## H-terminated Si(100)-(2×1) with one H per dimer atom, reaction Si-H* + Ta(OEt)5 → Si-Ta(OEt)4* + EtOH (ligand exchange on a hydrogen-ended surface), periodic cell with a 1.18 nm² cross section
r2SCAN+rVV10 results
remark: crowded by its periodic images
change in the supercell dipole moment along the outward surface normal from the pre-reaction surface to the TS: 0.76 e Å
Hirshfeld charge Q$_{Hirsh}$ (reacting Si, TS): -0.05 e
Hirshfeld charge Q$_{Hirsh}$ (reacting H, TS): 0.02 e
Hirshfeld charge Q$_{Hirsh}$ (reacting Ta, TS): 1.03 e
Hirshfeld charge Q$_{Hirsh}$ (reacting O, TS): -0.21 e

## Si$_{0.5}$Ge$_{0.5}$(100)-(2×1):H (one H per dimer atom), etch step (*Ge)GeH3 + *Ge-H → *Ge + *Ge + GeH4(g) (GeH4 leaving, with a neighbour's H; once the site has reacted with 2 H2), periodic slab with a lateral area of 1.22 nm²
r2SCAN+rVV10 results
remark: may include the relief of strain in an etched pit; one random arrangement of the alloy
change in supercell dipole along the outward surface normal, from the pre-reaction surface to the post-reaction surface free of gaseous products: -0.02 e Å